Compound, Symmetry, Functional, Remark, CsMgZn₃As₃–CsMgZn₃P₃ mixing energy (Pmm2 endmembers as reference) [meV per atom]
Zn₆Mg₂Cs₂As₅P, "Fmm2, no. 42", HSE06, doubtful: it includes the strain energy of another functional's geometry, -0.192